Ni$_2$InSbO$_6$ (R3) by r2SCAN+U → volume 11.1 A^3/atom
Hf$_6$FeGa$_2$ (P$\bar{6}$2m) by DFT (r2SCAN) → K$_0$ 119 GPa
Sc$_2$CoIn (Fm$\bar{3}$m) by DFT (r2SCAN) → maximum atomic magnetic moment μ$_{max}$ 1.79 μB, spontaneous magnetization 0.00 T, absolute spin polarisation at the Fermi level 0.00 %, ferromagnetic stabilization energy relative to the lowest competing magnetic order -19 meV per magnetic atom
T′-La438 by r2SCAN+U → D$_{calc}$ 6.87 g/cm³, formation energy with respect to competing phases 122 meV per atom
Hf$_2$AlN MAX phase by hybrid DFT (HSE06) → magnetic moment 0.00 μB/atom
ThP$_2$S$_6$ (P4$_2$/m) by the Bethe-Salpeter equation for an X-ray absorption spectrum (on r2SCAN's bands) (remark: at one of S's 2 sites) → BSE absorption cross-section at the first S K-edge peak 0.33 Mb
MgSnP$_2$ (I$\bar{4}$2d) by phonons at Γ and the response to a field (r2SCAN) → ε$_{static}$ as supplied to AMSET 10.7, effective polar phonon energy 44 meV
Na$_2$Cu$_2$HfS$_4$ (C2/m) by hybrid DFT (HSE06) → ΔE$_f$ -1.19 eV per atom